Simulation summary

monoclinic Cr5 S8 (C2/m) | r²SCAN (remark: the magnetic order is undecided) | net magnetic moment μ: 0.62 μB per atom
orthorhombic Ca1 In2 Ni1 (Cmcm) | r2SCAN, from the Fermi surface | average plasma frequency: 4.57 eV